First-principles data

Crystal & Symmetry & System & Method & Nuclear quadrupole coupling constant of ¹⁷O [MHz] & Local spin population from Voronoi analysis [electrons] \\
\hline
quartz (silica) & P3₂21, #154 & oxygen divacancy (V_O–V_O), charge -1, spin 1/2, about C2 symmetry, nucleus: O with 2 Si at 1.60 to 1.68 Å, 3.83 Å from the atom with the most spin, mean of 2 alike & r²SCAN on HSE06 geometries & -4.67 & 0.051 \\